Crystal & Symmetry & Case & Method & Remark & Result \\
\hline
clean rutile TiO2(110) & - & ordered monolayer of the carboxylic acid C7H6O2 (R-COOH → RCOO* + H*, R = phenyl, H* on a surface anion), 5.23 molecules per nm², 2 per cell & rev-vdW-DF2 & not checked against measurements; sensitive to the slab's thickness; not every molecule is bonded to the surface; protons moved, so the layer isn't quite the equation's product & reaction energy per molecule relative to the uncoated surface and gas-phase molecules (negative = favorable) -1.64 eV; ΔE_rxn per unit area (vs uncoated surface + gas, negative if exothermic) -8.6 eV/nm² \\
monoclinic ZrO2 & P21/c, No. 14 & technetium incorporated on the zirconium sublattice, charge +2, spin 1/2, about C1 symmetry, nucleus: O with 1 Tc at 1.86 Å and 2 Zr at 2.26 to 2.29 Å, 1.86 Å from the atom with the most spin & HSE06 & - & atomic p spin population ρ_p (PAW sphere) 0.040 electrons \\
α-cristobalite SiO2(101) with a single-silanol surface concentration of 4.9 × 10¹⁴ cm⁻² & - & reaction O-Ta(NMe2)4* + H2O + H2O → O-Ta(NMe2)3(OH)* + HNMe2 + H2O (co-reactant's ligand exchange; following O-H* + Ta(NMe2)5 → O-Ta(NMe2)4* + HNMe2; the grafted Ta is bonded to one O of the surface), 1.63 nm² cell & transition-state theory on RPBE//r2SCAN+rVV10 & r2SCAN+rVV10 missed its lab check on barriers; a barrierless path may exist & log10 k for the surface reaction of the adsorbed reactant (k in s⁻¹, 100 °C) 0.9; log10 k for the surface reaction of the adsorbed reactant (k in s⁻¹, 200 °C) 3.0; log10 k for the surface reaction of the adsorbed reactant (k in s⁻¹, 300 °C) 4.4; log10 k for the surface reaction of the adsorbed reactant (k in s⁻¹, 400 °C) 5.3 \\
4H-SiC & P63mc, No. 186 & lanthanum incorporated on the carbon sublattice, 4H polytype, hexagonal (h) C site, charge +3, La relaxed off the site, no free-carrier scattering, 1e20 defects/cm³, averaged over directions & r2SCAN + T-matrix and Boltzmann transport & this method missed its lab check on dopants that give free carriers; the defect's scattering is probably a little low & lattice thermal conductivity (LTC) at T = 200 K 142 W m-1 K-1; lattice thermal conductivity (LTC) at T = 400 K 81.5 W m-1 K-1; lattice thermal conductivity (LTC) at T = 600 K 62.3 W m-1 K-1 \\
[NiBr2(H2O)4] in aqueous solution & - & octahedral, triplet & B3LYP-D4/C-PCM with no outer waters & - & r(Ni–Br) 2.552 angstrom; shortest bond distance between nickel and an aqua ligand 2.114 angstrom; max. nickel–water bond length r(Ni–O_w) 2.135 angstrom \\
gas-phase proton-transfer reaction SiClI3 + HI → SiI4 + HCl & - & - & ωB97M-V//ωB97X-D3(BJ) & - & reaction enthalpy ΔH_r (298 K) 15.6 kJ mol⁻¹; Gibbs free energy change for the reaction at 100 °C and 1 bar 22.1 kJ mol⁻¹; Gibbs free energy change for the reaction at 200 °C and 1 bar 24.3 kJ mol⁻¹; Gibbs free energy change for the reaction at 300 °C and 1 bar 26.6 kJ mol⁻¹; Gibbs free energy change for the reaction at 400 °C and 1 bar 29.0 kJ mol⁻¹ \\
the W vacancy on Si/W-terminated C11b WSi2(110) & - & ideal cut & PBEsol + transition-state theory with r2SCAN vibrations & the same calculation in r2SCAN missed its lab check on pure metals' adatoms; this ideal face wouldn't be stable in equilibrium & log10 of the [-110]-direction defect diffusion coefficient in cm²/s at 300 °C -20.7 \\
N on O's site in amorphous In-Ga-Zn oxide (In:Ga:Zn = 1:1:4) & - & charge +1, as N bonded to an O, with O bonded to Zn at 2.16 Å, In at 2.32 Å, and N bonded to Ga at 1.91 Å, Zn at 2.08 Å, In at 2.12 Å & r²SCAN & a learned potential made the glass & r(O–N) 1.504 angstrom; highest harmonic wavenumber of the defect with the host atoms frozen 816 cm⁻¹; net atomic charge of that O from Bader analysis -0.85 e; net atomic charge of that N from Bader analysis -0.92 e \\
cleavage of the Ge–O bond by HF in water for the Ge(OH)3-OGe(OH)3 cluster model of GeO2 & - & no further explicit waters, etchant at 1 mol/L, associative path & B3LYP-D4/C-PCM & this method missed its lab check & free energy rise between the two structures that determine the ωB97M-V barrier (25 °C) 69.2 kJ mol⁻¹ \\
rock-salt MgO & - & nickel interstitial, in the lowest form on its migration path & r²SCAN & a rival form or path lies close; the supercell may bias an open shell's anisotropy; not checked against measurements & minimum principal component of the elastic dipole tensor, charge state +2, Fermi level at the valence band maximum (positive for expansion) 23.6 eV; elastic dipole P_mid (intermediate eigenvalue, positive for outward expansion of the crystal), charge +2, E_F = VBM 25.0 eV; P_1 in the +2 charge state for E_F = E_v (elastic dipole principal values ordered P_1 ≥ P_2 ≥ P_3, positive for dilatation of the crystal) 25.2 eV \\
Pd(111) whose terrace holds 1.0 F atoms per nm² & - & etch step *PdF + *F → PdF2(g) (the Pd is an adatom, and takes F from the terrace), 1.05 nm² cell & r2SCAN+rVV10 & not checked against measurements; r2SCAN+rVV10's magnetism here may be an artefact; the saddle may be that of another motion & activation energy E_a 0.01 eV; reverse activation energy from the adsorbed products 0.72 eV \\
amorphous oxide with a metal composition of In:Ga:Zn = 1:4:1 & - & O atom (neighbours Ga at 1.81 Å (which has 4 O), Ga at 1.82 Å (4 O), Zn at 2.03 Å (5 O)), defect-free, quenched sample 3, 1 eV broadening, energy scale calibrated to ZnO's measured peak & LAK with a full core hole on r2SCAN geometries & such values missed their lab check; a learned potential made the glass & oxygen K-edge XAS onset (0.25 Mb cross-section threshold) 532.42 eV; absorption-weighted mean photon energy ⟨E⟩ at the O K edge from 528 to 548 eV 538.86 eV; O K-edge XAS peak position (1st of 3 peaks) 535.6 eV; photon energy of O K-edge absorption peak 2 of 3 539.4 eV; O K-edge photoabsorption peak location (no. 3 of 3) 545.1 eV \\
SiO2 on Si(001) & - & Si dangling bond (backed by two Si and one O) (charge +1; 1.7 Å into the Si from the interface; nearest its centre are Si at 0.0 Å, O at 1.6 Å and Si at 2.3 Å) in a stack & PBEsol on HSE06 geometries & atoms' shifts narrowly missed their lab check; one small model of the interface & initial-state contribution to the defect-induced Si 2p binding-energy shift ΔE_B, averaged over 2 atoms 3.8 Å from the defect center (algebraically lower of 2 distinct shifts at that distance) 0.38 eV; initial-state Si 2p BE shift due to the defect for the atom with the higher of 2 distinct values 3.8 Å from its center 0.49 eV; initial-state contribution to the defect-induced Si 2p binding-energy shift ΔE_B, averaged over 2 atoms 4.0 Å from the defect center (algebraically lower of 2 distinct shifts at that distance) 0.36 eV; initial-state Si 2p BE shift due to the defect for the atom with the higher of 2 distinct values 4.0 Å from its center 0.47 eV; defect-induced initial-state O 1s core-level shift for one atom 4.0 Å from the defect center 0.40 eV; defect-induced O 1s core-level binding energy shift (initial-state approximation, mean of 2 atoms at 4.1 Å from the defect centre) 0.41 eV \\
m-HfO2 & - & sulfur–strontium defect pair (S_{O}–Sr_{Hf}), charge +2, on the O site with 3 Hf at 2.04 to 2.14 Å, atom: S with 2 O at 1.65 to 1.66 Å, 4 Hf at 2.47 to 3.28 Å and 1 Sr at 3.00 Å, part of the defect & r²SCAN & - & ground-state Bader charge of S 1.06 e \\
cubic ZnSe & - & nitrogen incorporated on the selenium sublattice, charge -1 & r²SCAN & - & shortest N–Zn distance around N (×4) 1.96 angstrom; N–Zn bond-stretching force constant (4 nearest Zn neighbours) 7.6 eV/Å² \\
the gas-phase ligand exchange YCp3 + Al(CH3)3 → Y(CH3)Cp2 + Al(CH3)2Cp & - & - & ωB97X-D3(BJ) & - & ΔS_r(T = 298 K, P = 1 bar) 55.2 J/(mol K); ΔZPE of reaction -5.9 kJ mol⁻¹ \\
unpassivated (0001) face of hexagonal La2O3 & - & ordered monolayer of the amine C6H7N (R-NH2 → RNH2*, R = phenyl), 4.99 molecules per nm², 2 per cell & rev-vdW-DF2 & this kind of calculation missed its lab check; such tilts were far too large & mean tilt angle θ of the tails relative to the surface normal 30.5 ° \\
CoSi2 & Fm-3m, No. 225 & scandium diffusion via vacancies, starting from Sc on Co's site and a vacancy of Co, whose lowest pair has Sc moved to Si's site & RPBE on r2SCAN geometries & not checked against measurements; activation energies built on it missed their lab check & barrier to long-range 3D migration 2.10 eV; energy of the highest solute–vacancy exchange transition state above the lowest-energy solute–vacancy pair 2.10 eV \\
zinc-blende GaAs & F-43m & Si on As's site next to Zn on Ga's site, charge -1, spin 1/2, about C3v symmetry, nucleus: As with 4 Ga at 2.45 to 2.48 Å, 3.95 Å from the atom with the most spin, mean of 3 alike & DD-PBE0 on HSE06 geometries & the isotropic part lacks core polarization & isotropic part of the ⁷⁵As hyperfine interaction 29.4 MHz; ⁷⁵As anisotropic hyperfine constant b (A∥ = a + 2b) 15.8 MHz \\
bixbyite In2O3 & Ia-3 & Ga on In's site next to Mg on In's site, charge 0, spin 1/2, on the In site with 6 O at a mean 2.18 Å and the In site with 6 O at a mean 2.19 Å, about C1 symmetry, nucleus: Mg with 6 O at 2.09 to 2.19 Å, part of the defect, 2.15 Å from the atom with the most spin & HSE06 & a lower, rearranged state exists; the isotropic part lacks core polarization & ²⁵Mg principal hyperfine coupling constant of smallest magnitude 3.13 MHz; ²⁵Mg principal hyperfine coupling constant of intermediate magnitude 3.80 MHz; largest-magnitude principal value of the ²⁵Mg hyperfine tensor 3.88 MHz \\
SiHOC(CH3)(CHC(CH3)(O))* → acac* + SiH* on Pt(111) & - & acac: acetylacetonate & rev-vdW-DF2 & not checked against measurements & reaction energy relative to isolated adsorbed species, without coadsorbate interactions 0.71 eV \\
clean (111) surface of copper & - & C atom (bonded to 2 H and 2 C; one of 2 alike) of intact adsorbed (di-sec-butylamino)silane, coverage 1.14 per nm² & RPBE ΔSCF on r2SCAN+rVV10 geometries & its lab check passed, but had no case like this & C 1s binding energy (referenced to the Fermi level, calibrated to one measured line) 284.67 eV \\
amorphous indium gallium oxide with an atomic In:Ga ratio of 2:1 & - & In atom (bonded to 5 O; to 6 O without the defect; 2.68 Å from the defect) at an O vacancy (charge +2; the missing O was bonded to 4 In; nearest metals In at 2.1 Å, In at 2.2 Å, In at 2.4 Å, In at 2.7 Å and In at 3.2 Å) & r²SCAN & such values missed their lab check, which had only other elements; a learned potential made the glass; the sign means little, as η is near 1 & quadrupole coupling constant C_Q of ¹¹⁵In -214 MHz; quadrupolar asymmetry parameter η_Q 0.90 \\
Mg3CdTe4 & P-43m, No. 215 & zinc interstitial, an ordered alloy & DD-RSH-CAM & a lower state may be missing; a further charge may be stable; this method missed its lab check & highest stable defect charge state 2 e; lowest stable net charge 0.00 e \\
monolayer MgBr2 on monolayer SnSe2 (parallel, AbC BcA stacking) & - & sites lettered from the bottom, anions in capitals, strained to a common lattice & rev-vdW-DF2 & not checked against measurements; sensitive to the choice of valence shells & energy difference ΔE from the AbC AbC configuration 5.36 meV per unit cell; distance from the top atomic plane of the lower layer to the bottom atomic plane of the upper layer 3.246 angstrom \\
[CrO2(C6H7O7)(OH)] in aqueous solution & - & tetrahedral, singlet, ligand bound by 1 alcohol O, protonated at carboxyl O ×3; ligand, in any protonation state: citrate & B3LYP-D4/C-PCM with no outer waters & - & maximum harmonic vibrational wavenumber 3726 cm⁻¹ \\
amorphous In-Ga oxide (In:Ga = 3:1) & - & O atom (bonded to 2 In and 2 Ga; 2.47 Å from the defect) at an O vacancy holding two H (charge 0; as two H on metals; the missing O was bonded to 3 In and 1 Ga; nearest metals Ga at 2.1 Å, In at 2.2 Å, In at 2.2 Å, In at 2.3 Å and In at 3.6 Å) & r²SCAN & such values missed their lab check; a learned potential made the glass & ¹⁷O quadrupole coupling constant (C_Q) -3.33 MHz; quadrupolar asymmetry parameter η_Q 0.57 \\
amorphous In-Ga oxide (In:Ga = 1:5) & - & Ga atom (bonded to 4 O; 3.63 Å from the defect) at an O vacancy holding one H (charge +1; as H on metal; the missing O was bonded to 3 Ga; nearest metals Ga at 1.5 Å, Ga at 1.9 Å, Ga at 3.4 Å, Ga at 3.6 Å and Ga at 3.6 Å) & r²SCAN & such values missed their lab check; a learned potential made the glass; includes a lasting rearrangement of the glass & ⁷¹Ga C_Q 30.1 MHz; quadrupolar asymmetry parameter η_Q 0.36 \\
one zirconium atom incorporated on the silicon sublattice of NiSi at 4.9 Å below the Ni/Si-terminated (111) face & - & axes b < a < c & RPBE on rescaled rev-vdW-DF2 geometries & the same calculation in rev-vdW-DF2 missed its lab check on pure metals & E_f(Zr_Si) with respect to solid Zr and Si 0.58 eV \\
oxidation by aqueous HO2⁻ of the Si–H bond in silicon modeled as a Si(SiH3)3–H cluster & - & 6 further explicit waters, etchant at 1 mol/L, one-step oxidation & r2SCAN-D4/SMD//B3LYP-D4 & this method missed its lab check & Gibbs free energy of activation ΔG‡ at 25 °C for the greatest climb from the reactants or any previously reached minimum 54.6 kJ mol⁻¹; log10 of the pseudo-first-order Eyring rate constant per bond in s⁻¹ at 25 °C and 1 mol/L etchant 3.2 \\
Si(111) surface, reconstructed (2×2) with adatoms and rest atoms and initially bare, after adsorbing 5.9 HF per square nanometre & - & 1.53 nm² cell & r2SCAN+rVV10 & a rebuilt layer, which a real surface needn't reach; from a provisional projection & bond-averaged H-Si ICOHP for added H atoms with Si coordination number 1 -6.04 eV; average H–Si ICOBI of added H atoms coordinated to 1 Si 0.94 \\
gaseous GeMe2(vinyl) & - & name: dimethyl(vinyl)germanium & G0W0@ωB97X-D3(BJ)//ωB97X-D3(BJ) & not checked against measurements & electron binding energy of occupied level 13, numbered downward from the highest with degenerate levels taken together 22.1 eV; electron binding energy of occupied level 14, numbered downward from the highest with degenerate levels taken together 22.6 eV; electron binding energy of occupied level 15, numbered downward from the highest with degenerate levels taken together 24.0 eV \\